Calculated properties

crystal	symmetry	case	theory	result
Hf2TaS3Se3	P3m1	neutral S-on-Hf antisite (site 1 of 2), 36-atom cell	HSE06+D3(BJ)	near-Fermi-level density of states (DOS, window half-width ≈ 0.4 eV) 0.195 states/eV per atom
MnPt2Ni9	-	(0001) film, about 12 Å thick ({111} on the underlying cubic axes), with Fe for the outermost Ni	HISS	near-Fermi-level density of states (DOS, window half-width ≈ 0.2 eV) 0.172 states/eV per atom; spin polarisation in the vicinity of the Fermi level 1.56 %; maximum spin magnetic moment on a single atom 4.098 Bohr magnetons
rhombohedral NiIr4	R-3m	(10-11) slab, 9.3 Å thick film	vdW-DF	workfunction 5.02 eV
Z phase (CrTaN)	-	(100) slab, 7.5 Å thick film	DFT-r2SCAN	calculated bandgap 0.00 eV
Ga2Ir2ScMg	-	(11-20)-cut slab, t ≈ 9 Å, outermost Ga atoms replaced with Al	HISS	calculated bandgap 0.00 eV
Co2GeSi	R3	neutral Ge vacancy (site 2 of 2), 32-atom cell	SCAN+rVV10	total magnetization of the cell 8 Bohr magnetons; maximum spin magnetic moment on a single atom 0.825 Bohr magnetons
FePtMn3Ni3	Pm	-	PET-OMat-S (machine-learned potential)	mean atomic volume 12.5 Å³/atom
triclinic ZrS2I2	P-1	-	rVV10	mean atomic volume 31.0 Å³/atom